With PBEsol+SOC, we obtain for C14H24N2NiO15P4 (space group C2/c) a maximum local spin moment of 1.555 μ_B and a maximum absolute local orbital moment of 0.125 μ_B.

With WC, we obtain for trigonal Ti2Si2CrC5 (space group P3m1, trigonal) a maximum local spin moment of 1.831 μ_B.

Calculations on HoSBr (space group Pmmn) (on the lattice of HoSI) with rev-vdW-DF2 yield a maximum local spin moment of 3.744 μ_B.

Calculations on monoclinic Sr2ZrIrO6 (space group C2/m, monoclinic) (2 GPa) with HSE yield a maximum local spin moment of 0.579 μ_B.

Calculations on tetragonal PuPd2Si2 (space group I4/mmm, tetragonal) (+0.8% (110) biaxial strain) with HSE (remark: doubtful: the result may have an error that comes from the set-up or the analysis) yield a maximum local spin moment of 4.823 μ_B.

Calculations on tetragonal AmOCl (space group P4/nmm, tetragonal) with r²SCAN yield a maximum local spin moment of 6.009 μ_B.

With GGA-PBEsol, we obtain for Mg2CuAs2O8 (space group P-1) a maximum local spin moment of 0.604 μ_B.

With PBEsol+SOC, we obtain for rhombohedral AcCuF6 (space group R-3m, rhombohedral) (remark: not the ground state) a maximum local spin moment of 1.078 μ_B and a maximum absolute local orbital moment of 0.090 μ_B.

Calculations on trigonal TiMoNbO6 (space group P-31c, trigonal) with r²SCAN (remark: not the ground state) yield a maximum local spin moment of 2.358 μ_B.

With PBEsol+U, we obtain for a freestanding sheet of CrOCl (+1% in-plane uniaxial strain perpendicular to the shortest lattice vector, other dimensions fixed) a maximum local spin moment of 3.058 μ_B, an elastic strain energy of 1.046 meV per atom and a σ_2D (uniaxial, tensile positive) of 1.780 N/m.

Calculations on rhombohedral YCr2AlO6 (space group R3, rhombohedral) (R3-type order, 50% pairs of dissimilar atoms) with TM (remark: not the ground state) yield a maximum local spin moment of 2.832 μ_B.

Calculations on CrAsS4 (space group C2/m) (started as C2/m (form 1)) with CAM-B3LYP yield a maximum local spin moment of 2.906 μ_B.